Computed values

In,Ta:Hf0.5Zr0.5O2, orthorhombic Pbcn, 12.5% In + 12.5% Ta on cation sites, stress-free, one quasi-random Hf12Zr12In4Ta4O64 cell / HSE06 on r²SCAN+rVV10 geometries (remark: not checked against measurements) / highest filled level relative to the polar Pca21 phase's (aligned at the anions) -0.29 eV / lowest empty level relative to the polar Pca21 phase's (aligned at the anions) 0.06 eV